Computed values

According to r²SCAN+U, at the ground state's structure, Li₃La(CN₂)₃ [R3c] has an estimated energy of the trivalent cerium 5d state below the bottom of the conduction band of 0.38 eV. At the PBEsol, at the ground state's structure level, orthorhombic CaSiN₂ shows an estimated energy of the trivalent cerium 5d state below the bottom of the conduction band of 1.32 eV. According to PBEsol, at the ground state's structure, Cs₂NaGdH₆ [Fm3̄m] has an estimated energy of the trivalent cerium 5d state below the bottom of the conduction band of 0.79 eV. At the r²SCAN+U, at the ground state's structure level, LaGdCl6 [R3] shows an estimated energy of the trivalent cerium 5d state below the bottom of the conduction band of 0.91 eV. According to r²SCAN+U, at the ground state's structure, gamma-Y₂Si₂O₇ has an estimated energy of the trivalent cerium 5d state below the bottom of the conduction band of 0.72 eV. According to r²SCAN+U, at the ground state's structure, Ba7AgGa5Se15 [P31c] has an estimated energy of the trivalent cerium 5d state below the bottom of the conduction band of 0.65 eV. At the PBEsol, at the ground state's structure level, LaY(BO₃)₂ [Pmn2₁] shows an estimated energy of the trivalent cerium 5d state below the bottom of the conduction band of 0.78 eV. According to r²SCAN+U, at the ground state's structure, Rb₂LiGdH₆ [Fm3̄m] has an estimated energy of the trivalent cerium 5d state below the bottom of the conduction band of 0.47 eV. At the PBEsol, at the ground state's structure level, La₄Al₆O₁₅ [C2/c] shows an estimated energy of the trivalent cerium 5d state below the bottom of the conduction band of 0.05 eV. At the PBEsol, at the ground state's structure level, BaSrLaAlO₅ [Ima2] shows an estimated energy of the trivalent cerium 5d state below the bottom of the conduction band of 0.69 eV. At the PBEsol, at the ground state's structure level, YAlBr6 [C2/c] shows an estimated energy of the trivalent cerium 5d state below the bottom of the conduction band of 1.08 eV. At the r²SCAN+U, at the ground state's structure level, CaAlBO₄ [Pnma] shows an estimated energy of the trivalent cerium 5d state below the bottom of the conduction band of 1.27 eV. According to PBEsol, at the ground state's structure, Gd₃H₂C₃O₁₁ [P3] has an estimated energy of the trivalent cerium 5d state below the bottom of the conduction band of 0.79 eV. At the PBEsol, at the ground state's structure level, Gd₆O(CO₃)₆(OH)₄ [P3] shows an estimated energy of the trivalent cerium 5d state below the bottom of the conduction band of 0.79 eV. According to r²SCAN+U, at the ground state's structure, CaAl₂O₄ [Pmmn] has an estimated energy of the trivalent cerium 5d state below the bottom of the conduction band of 1.02 eV. According to PBEsol, at the ground state's structure, LiLaAlPN₄ [I4̄] has an estimated energy of the trivalent cerium 5d state below the bottom of the conduction band of 0.47 eV.